{"formula": "GaCu2BiSe4", "sg": "I-42m", "xc": "r²SCAN+rVV10", "mean atoms-in-molecules (AIM) charge on Bi [e]": 1.07, "mean atoms-in-molecules (AIM) charge on Cu [e]": 0.41, "mean atoms-in-molecules (AIM) charge on Ga [e]": 1.04, "mean atoms-in-molecules (AIM) charge on Se [e]": -0.73}
{"formula": "SnPtPrLi", "sg": "F-43m", "xc": "DFT-r2SCAN", "mean atoms-in-molecules (AIM) charge on Li [e]": 0.85, "mean atoms-in-molecules (AIM) charge on Pr [e]": 1.38, "mean atoms-in-molecules (AIM) charge on Pt [e]": -1.70, "mean atoms-in-molecules (AIM) charge on Sn [e]": -0.53}
{"formula": "Hf2PdAu6", "sg": "C2/m", "xc": "DFT-r2SCAN", "mean atoms-in-molecules (AIM) charge on Hf [e]": 1.91, "mean atoms-in-molecules (AIM) charge on Pd [e]": -0.49, "mean atoms-in-molecules (AIM) charge on Au [e]": -0.56}
{"formula": "CsAuI4", "sg": "C2/c", "xc": "r²SCAN+rVV10", "mean atoms-in-molecules (AIM) charge on Cs [e]": 0.82, "mean atoms-in-molecules (AIM) charge on Au [e]": 0.14, "mean atoms-in-molecules (AIM) charge on I [e]": -0.24}
{"formula": "Cu2SrBaAs4", "sg": "Amm2", "xc": "DFT-r2SCAN", "mean atoms-in-molecules (AIM) charge on Ba [e]": 1.29, "mean atoms-in-molecules (AIM) charge on Sr [e]": 1.45, "mean atoms-in-molecules (AIM) charge on Cu [e]": 0.10, "mean atoms-in-molecules (AIM) charge on As [e]": -0.74}
{"formula": "AlTiIr2", "sg": "I4/mmm", "xc": "DFT-r2SCAN", "mean atoms-in-molecules (AIM) charge on Ir [e]": -1.86, "mean atoms-in-molecules (AIM) charge on Ti [e]": 1.60, "mean atoms-in-molecules (AIM) charge on Al [e]": 2.11}
{"formula": "AlZr3", "sg": "Pmmn", "xc": "DFT-r2SCAN", "mean atoms-in-molecules (AIM) charge on Zr [e]": 0.39, "mean atoms-in-molecules (AIM) charge on Al [e]": -1.18}
{"formula": "MnLa2N4", "sg": "Pnma", "xc": "DFT-r2SCAN", "mean atoms-in-molecules (AIM) charge on La [e]": 1.96, "mean atoms-in-molecules (AIM) charge on Mn [e]": 1.54, "mean atoms-in-molecules (AIM) charge on N [e]": -1.36}
{"formula": "Sr2MgSnO5", "sg": "Cmc21", "xc": "DFT-r2SCAN", "mean atoms-in-molecules (AIM) charge on Sr [e]": 1.58, "mean atoms-in-molecules (AIM) charge on Mg [e]": 1.73, "mean atoms-in-molecules (AIM) charge on Sn [e]": 2.43, "mean atoms-in-molecules (AIM) charge on O [e]": -1.46}
{"formula": "BiSnTaO6", "sg": "P-31c", "xc": "DFT-r2SCAN", "mean atoms-in-molecules (AIM) charge on Bi [e]": 2.10, "mean atoms-in-molecules (AIM) charge on Sn [e]": 2.58, "mean atoms-in-molecules (AIM) charge on Ta [e]": 3.02, "mean atoms-in-molecules (AIM) charge on O [e]": -1.28}
{"formula": "CuV3P6O24", "sg": "R3", "xc": "DFT-r2SCAN", "mean atoms-in-molecules (AIM) charge on Cu [e]": 1.67, "mean atoms-in-molecules (AIM) charge on V [e]": 2.49, "mean atoms-in-molecules (AIM) charge on P [e]": 3.90, "mean atoms-in-molecules (AIM) charge on O [e]": -1.36}
{"formula": "Y4Zr2In3N3", "sg": "C2/c", "xc": "DFT-r2SCAN", "mean atoms-in-molecules (AIM) charge on Y [e]": 1.62, "mean atoms-in-molecules (AIM) charge on Zr [e]": 1.50, "mean atoms-in-molecules (AIM) charge on In [e]": -1.15, "mean atoms-in-molecules (AIM) charge on N [e]": -2.02}
{"formula": "Rh2In", "sg": "Pnma", "xc": "DFT-r2SCAN", "mean atoms-in-molecules (AIM) charge on Rh [e]": -0.37, "mean atoms-in-molecules (AIM) charge on In [e]": 0.74}
{"formula": "In7Pd4Ca3", "sg": "C2/m", "xc": "DFT-r2SCAN", "mean atoms-in-molecules (AIM) charge on Ca [e]": 1.41, "mean atoms-in-molecules (AIM) charge on Pd [e]": -1.08, "mean atoms-in-molecules (AIM) charge on In [e]": 0.01}
{"formula": "IrHfBiO6", "sg": "P-31c", "xc": "DFT-r2SCAN", "mean atoms-in-molecules (AIM) charge on Bi [e]": 2.10, "mean atoms-in-molecules (AIM) charge on Hf [e]": 2.70, "mean atoms-in-molecules (AIM) charge on Ir [e]": 2.00, "mean atoms-in-molecules (AIM) charge on O [e]": -1.13}
{"formula": "Mo2BC", "sg": "Cmcm", "xc": "DFT-r2SCAN", "mean atoms-in-molecules (AIM) charge on Mo [e]": 1.12, "mean atoms-in-molecules (AIM) charge on B [e]": -0.73, "mean atoms-in-molecules (AIM) charge on C [e]": -1.50}
{"formula": "RbCsB2Br8", "sg": "P-3", "xc": "r²SCAN+rVV10", "mean atoms-in-molecules (AIM) charge on Cs [e]": 0.87, "mean atoms-in-molecules (AIM) charge on Rb [e]": 0.86, "mean atoms-in-molecules (AIM) charge on B [e]": 1.52, "mean atoms-in-molecules (AIM) charge on Br [e]": -0.60}
{"formula": "Cd2BiCsBr8", "sg": "C2/m", "xc": "r²SCAN+rVV10", "mean atoms-in-molecules (AIM) charge on Cs [e]": 0.88, "mean atoms-in-molecules (AIM) charge on Bi [e]": 1.53, "mean atoms-in-molecules (AIM) charge on Cd [e]": 1.03, "mean atoms-in-molecules (AIM) charge on Br [e]": -0.56}
{"formula": "C48H26S2", "sg": "C2", "xc": "r²SCAN+rVV10", "mean atoms-in-molecules (AIM) charge on C [e]": -0.05, "mean atoms-in-molecules (AIM) charge on H [e]": 0.06, "mean atoms-in-molecules (AIM) charge on S [e]": 0.29}
{"formula": "InMg2Sr8", "sg": "Imm2", "xc": "DFT-r2SCAN", "mean atoms-in-molecules (AIM) charge on Sr [e]": 1.03, "mean atoms-in-molecules (AIM) charge on Mg [e]": -2.67, "mean atoms-in-molecules (AIM) charge on In [e]": -2.91}
{"formula": "Pd12NbZr3", "sg": "P4/mmm", "xc": "DFT-r2SCAN", "mean atoms-in-molecules (AIM) charge on Zr [e]": 1.81, "mean atoms-in-molecules (AIM) charge on Nb [e]": 1.38, "mean atoms-in-molecules (AIM) charge on Pd [e]": -0.57}
{"formula": "Ce3CuSnS7", "sg": "P63", "xc": "DFT-r2SCAN", "mean atoms-in-molecules (AIM) charge on Ce [e]": 1.91, "mean atoms-in-molecules (AIM) charge on Cu [e]": 0.40, "mean atoms-in-molecules (AIM) charge on Sn [e]": 1.59, "mean atoms-in-molecules (AIM) charge on S [e]": -1.10}
{"formula": "Zr5Ge4", "sg": "P63/mcm", "xc": "DFT-r2SCAN", "mean atoms-in-molecules (AIM) charge on Zr [e]": 1.24, "mean atoms-in-molecules (AIM) charge on Ge [e]": -1.56}
{"formula": "Zn2La2N3", "sg": "C2/m", "xc": "DFT-r2SCAN", "mean atoms-in-molecules (AIM) charge on La [e]": 1.83, "mean atoms-in-molecules (AIM) charge on Zn [e]": 0.61, "mean atoms-in-molecules (AIM) charge on N [e]": -1.63}
{"formula": "Rh3Zr2Si", "sg": "R-3m", "xc": "DFT-r2SCAN", "mean atoms-in-molecules (AIM) charge on Zr [e]": 1.57, "mean atoms-in-molecules (AIM) charge on Rh [e]": -1.12, "mean atoms-in-molecules (AIM) charge on Si [e]": 0.21}
{"formula": "ZrZnIn2", "sg": "P4/mmm", "xc": "DFT-r2SCAN", "mean atoms-in-molecules (AIM) charge on Zr [e]": 1.18, "mean atoms-in-molecules (AIM) charge on Zn [e]": -0.36, "mean atoms-in-molecules (AIM) charge on In [e]": -0.41}
{"formula": "Ti2HgPbO6", "sg": "C2/c", "xc": "DFT-r2SCAN", "mean atoms-in-molecules (AIM) charge on Pb [e]": 1.48, "mean atoms-in-molecules (AIM) charge on Hg [e]": 1.03, "mean atoms-in-molecules (AIM) charge on Ti [e]": 2.26, "mean atoms-in-molecules (AIM) charge on O [e]": -1.17}
{"formula": "Fe12SiB5", "sg": "Immm", "xc": "DFT-r2SCAN", "mean atoms-in-molecules (AIM) charge on Fe [e]": 0.32, "mean atoms-in-molecules (AIM) charge on Si [e]": -0.39, "mean atoms-in-molecules (AIM) charge on B [e]": -0.68}
{"formula": "CoCs2TeO6", "sg": "C2/m", "xc": "r²SCAN+U", "mean atoms-in-molecules (AIM) charge on Cs [e]": 0.90, "mean atoms-in-molecules (AIM) charge on Co [e]": 1.60, "mean atoms-in-molecules (AIM) charge on Te [e]": 3.28, "mean atoms-in-molecules (AIM) charge on O [e]": -1.11}
{"formula": "Pt2ThB2C", "sg": "I4/mmm", "xc": "DFT-r2SCAN", "mean atoms-in-molecules (AIM) charge on Th [e]": 2.11, "mean atoms-in-molecules (AIM) charge on Pt [e]": -0.68, "mean atoms-in-molecules (AIM) charge on B [e]": 0.91, "mean atoms-in-molecules (AIM) charge on C [e]": -2.57}
{"formula": "Li4Ca3Si2N6", "sg": "C2/m", "xc": "DFT-r2SCAN", "mean atoms-in-molecules (AIM) charge on Li [e]": 0.86, "mean atoms-in-molecules (AIM) charge on Ca [e]": 1.47, "mean atoms-in-molecules (AIM) charge on Si [e]": 3.09, "mean atoms-in-molecules (AIM) charge on N [e]": -2.34}
{"formula": "InPd4Sb12", "sg": "Im-3", "xc": "r²SCAN+rVV10", "mean atoms-in-molecules (AIM) charge on Pd [e]": -0.51, "mean atoms-in-molecules (AIM) charge on In [e]": 0.41, "mean atoms-in-molecules (AIM) charge on Sb [e]": 0.13}